Calculated properties

wurtzite ZnO doped with 33.3% Mg on the cation sites, (0001) monodomain film, in-plane biaxial strain +2%, a single quasi-random Zn32Mg16O48 configuration / r2SCAN+rVV10 / clamped-ion piezoelectric constant e33: -0.41 C/m² / internal-strain part of the piezoelectric constant e33: 2.29 C/m² / clamped-ion elastic constant C33: 263 GPa
α-cristobalite SiO2(101) with 4.9 single silanols per nm², C atom (in a molecule with no bond to the surface; bonded to 3 H and C; one of 2 alike) of intact adsorbed SiMe3(NEt2), coverage 0.61 per nm² / r2SCAN on r2SCAN+rVV10 geometries / Bader charge of C (ground state): 0.02 e / Bader charge of C (with the core hole, counting its charge): -1.09 e / adsorbate's gain of Bader electrons with the core hole (which overstates the charge transfer): 0.05 / range of the initial-state C 1s shifts over the like atoms (highest less lowest): 0.18 eV
orthorhombic O3PbZr, Au(Zr) center / r2SCAN with HSE06 band edges / zero phonon line (electron capture at charge -1): 2.28 eV / relaxation energy (electron capture at charge -1): 1.65 eV / mean phonon energy (electron capture at charge -1): 55 meV / classical barrier to nonradiative capture (electron capture at charge -1): 0.06 eV
monoclinic Hf0.5Zr0.5O2, space group P21/c, with Ge substituted on 25% of the cation sublattice, zero stress, one Hf12Zr12Ge8O64 special quasirandom structure (SQS) / HSE06 (remark: not checked against measurements; the monoclinic phase is strongly distorted) / shortest edge of the pseudocubic cell: 5.016 Å / middle edge of the pseudocubic cell: 5.029 Å / longest edge of the pseudocubic cell: 5.377 Å
the reaction Mo(NH2)Br* → Mo(NH)Br* + H* on Mo/N-terminated β-Mo2N(001) / r2SCAN+rVV10//rev-vdW-DF2 (remark: this method puts whole depositions too far uphill; the program warned about an electronic state) / reaction energy (each species adsorbed separately): -0.04 eV
cubic W (Im-3m), suspended (110)-oriented film, 1.35 nm in thickness,, 6-atomic-layer film with current flowing along [1-1-1] at 300 K / PBEsol on rescaled r2SCAN geometries (remark: not checked against measurements) / ballistic conductance per width (Fermi level shifted by -0.2 eV): 19.7 G₀/nm / ballistic conductance per width (Fermi level shifted by -0.1 eV): 19.4 G₀/nm / ballistic conductance per width (Fermi level shifted by +0.1 eV): 21.5 G₀/nm / ballistic conductance per width (Fermi level shifted by +0.2 eV): 23.0 G₀/nm
low-density a-InGaZnO4 model with ρ = 5.24 g·cm⁻³, Zn atom (neighbours O at 1.99, 2.02, 2.06, 2.07 and 2.19 Å; nearest metal Ga at 2.63 Å), sample 5, generated by quenching, no defect introduced / LAK ΔSCF on r2SCAN geometries (remark: not checked against measurements; a learned potential made the glass) / core-level Zn 2p binding-energy shift (relative to its element's mean in the defect-free film): -0.02 eV
gaseous MoCp2, name: bis(cyclopentadienyl)molybdenum / ωB97X-D3(BJ) / Hirshfeld charge on the Mo atom: 0.36 e / Hirshfeld charge on each cyclopentadienyl ligand: -0.18 e / Hirshfeld spin population on the Mo atom: 1.66 / Hirshfeld spin population on each cyclopentadienyl ligand: 0.17
gaseous RuMeCl, name: chloro(methyl)ruthenium / ωB97M-V//ωB97X-D3(BJ) (remark: the singlet is spin-contaminated, so the true gap may differ much; a ground state's spin is unsure) / electronic energy of the singlet relative to the quintet: 0.43 eV
reaction HCl + SiF3(N(SiH3)2) → SiF3Cl + SiH3(NHSiH3) in aqueous solution, 1 molar in pure water, molecules treated as undissociated, explicit solvent omitted / PBE0-D3(BJ)/SMD//B3LYP-D4 (remark: checked against only a few measurements) / Gibbs energy of reaction at 25 °C: -8.5 kJ/mol
gaseous Zr(vinyl)Cl3⁺, doublet, cation of: trichloro(vinyl)zirconium / ωB97X-D3(BJ) / zero-point energy: 1.164 eV
reaction Rh(C2H4)2(acac)(g) + 18 O3(g) → Rh(s) + 9 CO2(g) + 11/2 H2(g) + 18 O2(g) + 2 H2O(g), acac: acetylacetonate / r2SCAN+rVV10//rev-vdW-DF2 (remark: this method missed its lab check, putting depositions too far uphill) / electronic reaction energy: -67.42 eV / reaction free energy with each gas at 1 bar (200 °C): -78.14 eV / reaction free energy with each gas at 1 bar (300 °C): -80.23 eV / reaction free energy with each gas at 1 bar (400 °C): -82.29 eV
amorphous In-Ga-Zn oxide (In:Ga:Zn = 1:1:2), O atom (neighbours Zn at 1.98 Å (which has 5 O), Zn at 2.03 Å (3 O), Ga at 2.05 Å (5 O), In at 2.09 Å (4 O); 2.38 Å from the defect) at an O vacancy holding one H (charge 0; as H on metal; the missing O was bonded to 1 In and 2 Zn; nearest metals In at 1.6 Å, Zn at 2.2 Å, Zn at 2.4 Å, Zn at 3.1 Å and Ga at 3.4 Å) / HSE06 on r2SCAN geometries (remark: a learned potential made the glass; it may ionize in a larger cell; this form is never the stable one in HSE06) / net s spin on the atom (in its PAW sphere): 0.006 electrons / net p spin on the atom (in its PAW sphere): 0.081 electrons
parallel bilayer of BN midway between Ab Bc and Ab Ca stacking, biaxial strain ε = +4%, site order: bottom to top, uppercase = anion / LDA (remark: not checked against measurements) / energy relative to Ab Bc stacking: 5.71 meV per unit cell / interlayer spacing between the facing atomic planes: 3.268 Å
amorphous In-Ga-Zn oxide (In:Ga:Zn = 4:2:3), O atom (bonded to 1 In and 2 Ga at 1.84 to 2.31 Å), defect-free, quenched sample 2 / r2SCAN with semicore states (remark: such values missed their lab check; a learned potential made the glass) / quadrupole coupling C_Q of ¹⁷O: 5.77 MHz
the gas-phase dissociative ionization e⁻ + RuCl(CO)4 → Ru(CO)4⁺ + Cl + 2 e⁻ / r2SCAN-D4//ωB97X-D3(BJ) (remark: not checked against measurements) / thermochemical threshold energy at 0 K: 10.60 eV